DFT results

[r2SCAN meta-GGA] AgZn6Al [P4/mmm]: interband part of Im ε(ω) at a photon energy of 3 eV = 11, interband part of Im ε(ω) at a photon energy of 5 eV = 2.2